crystal & symmetry & functional & result \\
\hline
Pb2PaVO6 & P21/c & r²SCAN & V–O nearest-neighbor distance 2.00 Å; Pa–O nearest-neighbor distance 2.16 Å; Pb–O nearest-neighbor distance 2.45 Å \\
CaBeB2O5 & P21/c & r²SCAN & B–O nearest-neighbor distance 1.35 Å; Be–O nearest-neighbor distance 1.60 Å; Ca–O nearest-neighbor distance 2.31 Å \\